Calculated properties

1. Co5Al4Ge (P4/mmm): DFT (r2SCAN) lowest ω_opt(Γ) (< 0 if imaginary) 93.57 cm⁻¹
2. LuCuSi (P6_3mc), +3% biaxial strain in the (0001) plane: HSEsol lowest ω_opt(Γ) (< 0 if imaginary) 98.38 cm⁻¹
3. Mg2SiO4 (Fd-3m), +1% biaxial strain in the (110) plane: DFT-PBEsol lowest ω_opt(Γ) (< 0 if imaginary) 190.8 cm⁻¹, mean electronic dielectric constant ε_∞ 3.123, n_avg (long-wavelength limit, mean over directions) 1.767 [experimental value: unstrained Mg2SiO4 (olivine): refractive index = 1.651 (at 589 nm, mean index)]
4. Li2Ga2Se3Te (C2), +2% biaxial strain in the (010) plane, other dimensions held: DFT-PBEsol lowest ω_opt(Γ) (< 0 if imaginary) 61.44 cm⁻¹, mean electronic dielectric constant ε_∞ 6.460, n_avg (long-wavelength limit, mean over directions) 2.542
5. RhSn2 (Fm-3m), -2% biaxial strain in the (001) plane: rev-vdW-DF2 lowest ω_opt(Γ) (< 0 if imaginary) 125.1 cm⁻¹
6. Ca2AsSb2 (Immm): DFT-PBEsol lowest ω_opt(Γ) (< 0 if imaginary) 67.59 cm⁻¹
7. NaCa2TaO5 (Immm): DFT-PBEsol lowest ω_opt(Γ) (< 0 if imaginary) -99.08 cm⁻¹, mean electronic dielectric constant ε_∞ 3.999, n_avg (long-wavelength limit, mean over directions) 2.000
8. NaIrS2 (P-3m1): DFT-PBEsol lowest ω_opt(Γ) (< 0 if imaginary) 117.2 cm⁻¹, average lattice thermal conductivity at 300 K 15.86 W/m-K, lattice thermal conductivity perpendicular to the c axis at 300 K 22.59 W/m-K, κ_L,c(300 K) 2.406 W/m-K, average lattice thermal conductivity of the isotopically pure crystal at 300 K 15.99 W/m-K
9. Hf2Ta3Pt (R-3m), on the lattice of Hf2V3Pt: DFT-PBEsol lowest ω_opt(Γ) (< 0 if imaginary) 93.08 cm⁻¹
10. ZrNi5 (Cmmm): DFT-PBEsol lowest ω_opt(Γ) (< 0 if imaginary) 137.9 cm⁻¹
11. MnCoNi4 (Pmm2): MEAM (force field) lowest ω_opt(Γ) (< 0 if imaginary) 108.3 cm⁻¹
12. Bi2Se2IBr (Pm), +1.6% uniaxial strain along [001]: r2SCAN+D3(BJ) lowest ω_opt(Γ) (< 0 if imaginary) 38.00 cm⁻¹
13. SrNi (P6_3/mmc), on the lattice of BaNi: DFT-PBEsol (remark: doubtful) lowest ω_opt(Γ) (< 0 if imaginary) -73.89 cm⁻¹
14. scheelite-type calcium molybdate, -1.5% uniaxial strain along [110]: hybrid DFT (HSE06) lowest ω_opt(Γ) (< 0 if imaginary) 112.2 cm⁻¹
15. Y2ZrP3 (I4/mmm), +1% biaxial strain in the (001) plane, other dimensions held: PET-OMat-S (machine-learned potential) lowest ω_opt(Γ) (< 0 if imaginary) 101.5 cm⁻¹
16. alpha-Bi2O3 (P21/c), +0.8% biaxial strain in the (001) plane: DFT (r2SCAN) lowest ω_opt(Γ) (< 0 if imaginary) 36.44 cm⁻¹, mean electronic dielectric constant ε_∞ 5.846, n_avg (long-wavelength limit, mean over directions) 2.418 [experimental value: unstrained Bi2O3 (α (bismite), P21/c): refractive index = 2.42 (at 589 nm)]
17. Cs2Al2As2S (C2/m), at 4 GPa: DFT (r2SCAN) lowest ω_opt(Γ) (< 0 if imaginary) 61.85 cm⁻¹
18. ordered K0.5Na0.5AgSe (P-3m1): DFT-PBEsol lowest ω_opt(Γ) (< 0 if imaginary) 45.40 cm⁻¹
19. La3Y2LuSb3P3 (Cm): DFT-PBEsol lowest ω_opt(Γ) (< 0 if imaginary) 75.96 cm⁻¹
20. SrCu2SiS4 (I-42m), +1.2% biaxial strain in the (001) plane: SevenNet-0 (machine-learned potential) lowest ω_opt(Γ) (< 0 if imaginary) 15.20 cm⁻¹
21. CuGe4SSe4 (R3m): DFT-PBEsol lowest ω_opt(Γ) (< 0 if imaginary) 26.99 cm⁻¹
22. Cr3Ge (Pm-3n), -2% biaxial strain in the (001) plane: PET-OMAD-S (machine-learned potential) lowest ω_opt(Γ) (< 0 if imaginary) 157.9 cm⁻¹
23. Ag5Zn (Pmmm): hybrid DFT (HSE06) lowest ω_opt(Γ) (< 0 if imaginary) 37.31 cm⁻¹
24. ScZrCdZn (P4mm): DFT-PBEsol lowest ω_opt(Γ) (< 0 if imaginary) 112.2 cm⁻¹, phonon-limited in-plane resistivity ρ_ab at 300 K 59.28 μΩ cm, phonon-limited resistivity along the c axis at 300 K 45.89 μΩ cm, EPC constant λ 0.354, electronic mean free path at T = 300 K 3.808 nm
25. MoSbBi (I4/mmm): r2SCAN+D3(BJ) lowest ω_opt(Γ) (< 0 if imaginary) 13.11 cm⁻¹
26. Cu2SiS3 (Cmc2_1), -3% biaxial strain in the (001) plane: DFT (r2SCAN) lowest ω_opt(Γ) (< 0 if imaginary) 73.85 cm⁻¹
27. rhodium metal (Rh) (R-3m): DFT-PBEsol lowest ω_opt(Γ) (< 0 if imaginary) 122.8 cm⁻¹
28. Rb2K3AuO2Te (Pmm2), on the lattice of Rb2K3AgO2Te: DFT (r2SCAN) lowest ω_opt(Γ) (< 0 if imaginary) 49.75 cm⁻¹, mean electronic dielectric constant ε_∞ 3.169, n_avg (long-wavelength limit, mean over directions) 1.780
29. SrLaCo2N2 (P-4m2): DFT (r2SCAN) (remark: doubtful: a missing or small moment may come from starting with too little spin, or none) lowest ω_opt(Γ) (< 0 if imaginary) 96.65 cm⁻¹
30. Cs2CdZrO4 (I-4): MACE-MPA-0 (machine-learned potential) lowest ω_opt(Γ) (< 0 if imaginary) 45.05 cm⁻¹
31. SnHfO3 (R3m), -4.5% biaxial strain in the (0001) plane: DFT (LDA) lowest ω_opt(Γ) (< 0 if imaginary) 131.5 cm⁻¹, mean electronic dielectric constant ε_∞ 5.979, n_avg (long-wavelength limit, mean over directions) 2.445, optical birefringence (extraordinary minus ordinary) -0.043
32. Hf3C2O (P-3m1): SevenNet-0 (machine-learned potential) lowest ω_opt(Γ) (< 0 if imaginary) 77.62 cm⁻¹